At the HSE06 hybrid DFT level, Zr4Ta4ZnAu3 (I4mm) shows a density of states within about 0.4 eV of the Fermi energy of 0.672 states/eV per atom. At the HSE12s level, Cd3Au3Ag2 (C2/m) shows a density of states within about 0.4 eV of the Fermi energy of 0.238 states/eV per atom and an enthalpy of mixing ΔH_mix from the Cmmm end members Au3Ag and Cd3Ag of -126.6 meV atom⁻¹. According to BEEF-vdW, Hf3Ti3Mo2Ga4 (C2/m) has a density of states within about 0.4 eV of the Fermi energy of 0.544 states/eV per atom and an enthalpy of mixing ΔH_mix from the Cmmm end members Ti3MoGa2 and Hf3MoGa2 of 29.42 meV atom⁻¹. According to r2SCAN meta-GGA, MoAs (P-6m2) has a density of states within about 0.4 eV of the Fermi energy of 0.446 states/eV per atom and a highest zone-center phonon frequency of the computed cell of 297.7 cm-1. At the GAM level, AuNiO2 (R-3m) shows a density of states within about 0.4 eV of the Fermi energy of 0.530 states/eV per atom, a DOS spin polarization near EF of 59.59 % and a largest local magnetic moment (spin contribution) of 0.820 μ_B. At the HISS level, BaAuSn3 (I4mm) shows a density of states within about 0.4 eV of the Fermi energy of 0.213 states/eV per atom. At the DFT (PBEsol) level, LaMn2Ge2N (Cmmm) (-1% biaxial strain in the (001) plane) shows a density of states within about 0.4 eV of the Fermi energy of 0.691 states/eV per atom, a highest zone-center phonon frequency of the computed cell of 576.1 cm-1, a largest local magnetic moment (spin contribution) of 1.979 μ_B, a strain energy of 2.495 meV atom⁻¹ and an average in-plane stress (tensile positive) of -2.750 GPa. According to r2SCAN meta-GGA, Sr2SnSi2 (P2/m) has a density of states within about 0.4 eV of the Fermi energy of 0.363 states/eV per atom and a highest zone-center phonon frequency of the computed cell of 430.0 cm-1. At the revTPSS level, In4Co4BiSb3 (P-43m) shows a density of states within about 0.4 eV of the Fermi energy of 0.761 states/eV per atom. According to HSE12s+SOC, V6Mo3MnCr2 (Cmmm) (+2.4% uniaxial strain along [010]) has a density of states within about 0.4 eV of the Fermi energy of 0.593 states/eV per atom. At the DFT (PBEsol) level, NiAuIn2 (P-3m1) shows a density of states within about 0.4 eV of the Fermi energy of 0.447 states/eV per atom. According to DFT (PBEsol), CaInSn4 (C2/m) has a density of states within about 0.4 eV of the Fermi energy of 0.461 states/eV per atom and a highest zone-center phonon frequency of the computed cell of 178.3 cm-1. At the DFT (PBEsol) level, Ru2CuPtO8 (Immm) shows a density of states within about 0.4 eV of the Fermi energy of 0.638 states/eV per atom. At the DFT-LDA level, HfZrH4 (P4/mmm) shows a density of states within about 0.4 eV of the Fermi energy of 0.203 states/eV per atom and an enthalpy of mixing ΔH_mix from the I4/mmm end members ZrH2 and HfH2 of -1.583 meV atom⁻¹. At the LDA+U level, BaCdCu2O4 (Cmmm) shows a density of states within about 0.4 eV of the Fermi energy of 0.327 states/eV per atom. At the rMGGAC level, Zr2CrN (P-3m1) shows a density of states within about 0.4 eV of the Fermi energy of 0.527 states/eV per atom and a largest local magnetic moment (spin contribution) of 3.089 μ_B.